Simulation summary

Calculations on Sc4RuRh (P4/mmm) with r²SCAN yield a mean Bader charge on scandium atoms of 1.24 e, a mean Bader charge on ruthenium atoms of -2.51 e and a mean Bader charge on rhodium atoms of -2.45 e.
Calculations on Tl3Sc2VSe6 (C2/m) with r2SCAN+rVV10 yield a mean Bader charge on thallium atoms of 0.57 e, a mean Bader charge on scandium atoms of 1.79 e, a mean Bader charge on vanadium atoms of 1.42 e and a mean Bader charge on selenium atoms of -1.12 e.
Calculations on Ti8C4Bi (C2/m) with r²SCAN yield a mean Bader charge on titanium atoms of 1.27 e, a mean Bader charge on carbon atoms of -2.24 e and a mean Bader charge on bismuth atoms of -1.21 e.
With r²SCAN, we obtain for TaNi12In3 (P4/mmm) a mean Bader charge on tantalum atoms of 1.35 e, a mean Bader charge on nickel atoms of -0.25 e and a mean Bader charge on indium atoms of 0.54 e.
With r2SCAN+rVV10, we obtain for Sr2CoIr (R3m) a mean Bader charge on strontium atoms of 0.94 e, a mean Bader charge on cobalt atoms of -0.28 e and a mean Bader charge on iridium atoms of -1.59 e.
With r2SCAN+U, we obtain for Ca2Cu(PO4)2 (P-1) a mean Bader charge on calcium atoms of 1.67 e, a mean Bader charge on copper atoms of 1.28 e, a mean Bader charge on phosphorus atoms of 3.87 e and a mean Bader charge on oxygen atoms of -1.54 e.
With r²SCAN, we obtain for Nb3Mo (Fm-3m) a mean Bader charge on niobium atoms of 0.24 e and a mean Bader charge on molybdenum atoms of -0.73 e.
Calculations on HfPd2Pt5 (Fmmm) with r²SCAN yield a mean Bader charge on hafnium atoms of 1.98 e, a mean Bader charge on palladium atoms of -0.01 e and a mean Bader charge on platinum atoms of -0.39 e.
With r²SCAN, we obtain for K2C2O4·H2O (C2/c) a mean Bader charge on potassium atoms of 0.88 e, a mean Bader charge on hydrogen atoms of 0.63 e, a mean Bader charge on carbon atoms of 1.72 e and a mean Bader charge on oxygen atoms of -1.29 e.
Calculations on Ca2GaN (P21/m) with r²SCAN yield a mean Bader charge on calcium atoms of 1.38 e, a mean Bader charge on gallium atoms of -0.74 e and a mean Bader charge on nitrogen atoms of -2.02 e.
With r²SCAN, we obtain for K3DyY2O6 (C2/m) a mean Bader charge on potassium atoms of 0.81 e, a mean Bader charge on dysprosium atoms of 2.11 e, a mean Bader charge on yttrium atoms of 2.16 e and a mean Bader charge on oxygen atoms of -1.48 e.
With r²SCAN, we obtain for NbCoRhZn (F-43m) a mean Bader charge on niobium atoms of 1.26 e, a mean Bader charge on cobalt atoms of -0.29 e, a mean Bader charge on rhodium atoms of -1.12 e and a mean Bader charge on zinc atoms of 0.14 e.
With r²SCAN, we obtain for Y3MgN (Cmmm) a mean Bader charge on yttrium atoms of 1.15 e, a mean Bader charge on magnesium atoms of -1.34 e and a mean Bader charge on nitrogen atoms of -2.10 e.
Calculations on RaSrMgP2 (Cmc21) with r2SCAN+rVV10 yield a mean Bader charge on radium atoms of 1.36 e, a mean Bader charge on strontium atoms of 1.38 e, a mean Bader charge on magnesium atoms of 1.56 e and a mean Bader charge on phosphorus atoms of -2.15 e.
With r²SCAN, we obtain for K6CdO4 (P63mc) a mean Bader charge on potassium atoms of 0.78 e, a mean Bader charge on cadmium atoms of 1.00 e and a mean Bader charge on oxygen atoms of -1.42 e.
With r²SCAN, we obtain for Mg3Ni4Al (P4/mmm) a mean Bader charge on magnesium atoms of 1.56 e, a mean Bader charge on nickel atoms of -1.63 e and a mean Bader charge on aluminum atoms of 1.85 e.
Calculations on Sr4Rh (Fdd2) with r²SCAN yield a mean Bader charge on strontium atoms of 0.71 e and a mean Bader charge on rhodium atoms of -2.84 e.
With r2SCAN+rVV10, we obtain for Li2CdGeBr6 (R3) a mean Bader charge on lithium atoms of 0.91 e, a mean Bader charge on cadmium atoms of 1.09 e, a mean Bader charge on germanium atoms of 1.03 e and a mean Bader charge on bromine atoms of -0.66 e.
With r²SCAN, we obtain for Ni4Fe4PdS8 (F-43m) a mean Bader charge on nickel atoms of 0.44 e, a mean Bader charge on iron atoms of 0.97 e, a mean Bader charge on palladium atoms of 0.41 e and a mean Bader charge on sulfur atoms of -0.76 e.
Calculations on La5PdGe2 (Pbam) with r²SCAN yield a mean Bader charge on lanthanum atoms of 1.16 e, a mean Bader charge on palladium atoms of -1.95 e and a mean Bader charge on germanium atoms of -1.93 e.
With r²SCAN, we obtain for Ni7B3 (P63mc) a mean Bader charge on nickel atoms of 0.08 e and a mean Bader charge on boron atoms of -0.19 e.
With r²SCAN, we obtain for LuTiO3Cl (C2/m) a mean Bader charge on lutetium atoms of 2.21 e, a mean Bader charge on titanium atoms of 2.34 e, a mean Bader charge on oxygen atoms of -1.26 e and a mean Bader charge on chlorine atoms of -0.77 e.
Calculations on CsPbTaO4 (P21/m) with r2SCAN+rVV10 yield a mean Bader charge on cesium atoms of 0.88 e, a mean Bader charge on lead atoms of 1.31 e, a mean Bader charge on tantalum atoms of 2.75 e and a mean Bader charge on oxygen atoms of -1.23 e.
With r²SCAN, we obtain for Mg6IrGa2 (P-62m) a mean Bader charge on magnesium atoms of 1.48 e, a mean Bader charge on iridium atoms of -4.07 e and a mean Bader charge on gallium atoms of -2.41 e.